Formula & Space group & Method & Remark & Result \\
\hline
Mg4AuCu3 & P4/mmm & PET-MAD-S 1.6 (machine-learned potential) & - & ΔEf -0.2 eV/atom \\
orthorhombic KHO & Cmc2_1 & DFT-PBEsol & without LO-TO splitting & maximum zone-center phonon frequency (no LO-TO splitting) 3279 cm-1 \\
trigonal BaCd2O3 & P-3m1 & N12-SX & - & calculated Eg^dir 2.326 eV \\
cubic Cd3SnSe4 & Pm-3m & MS-PBEl & - & near-Fermi-level density of states (DOS, window half-width ≈ 0.4 eV) 0.155 states/eV per atom; alloy formation enthalpy from the Fm-3m parent compounds CdSe and SnSe -3.892 meV atom⁻¹ \\
orthorhombic InGa3Al2P6 & Pmm2 & DFT-PBEsol & doubtful & electron effective mass m* 0.31 mₑ \\
cubic copper(I) tetracyanoborate (CuBC4N4) & P-43m & evGW0+BSE & - & Eb (lowest direct exciton) 1.580 eV; lowest dipole-allowed exciton energy 4.387 eV; refractive index at 589 nm including excitonic effects 1.811 \\
tetragonal CaMgGe & P4/nmm & DFT (r2SCAN) & without LO-TO splitting & maximum zone-center phonon frequency (no LO-TO splitting) 294 cm-1 \\
tetragonal HfZr3Cu2 & P4mm & r2SCAN+rVV10 & - & ΔEf -0.1 eV/atom \\